With MACE-MPA-0 (machine-learned potential), we obtain for Mo5Cr2 in Fmmm, #69 (+2% biaxial strain in the (001) plane, other dimensions held) a total energy per atom referenced to zero strain of 23.36 meV per atom and an average of the two in-plane principal stresses (tension taken as positive) of 11.98 GPa.